Computed values

1. β-Si3N4(0001) with 6.0 NH2 and 6.0 NH per nm², N atom (in F4H2NW; bonded to 2 H and W) of the adsorbed product of the step N-WF5* + NH3 → N-WF4(NH2)* + HF (earlier: WF6 binds at N-H and loses F as HF), coverage 0.67 per nm²: r2SCAN on r2SCAN+rVV10 geometries (remark: the product may have lower forms) ground-state partial charge on N from Bader analysis -1.28 e, q_Bader(N) with the core hole (hole charge included) -1.27 e, adsorbate Bader electron gain in the core-hole state (overstates charge transfer) 0.24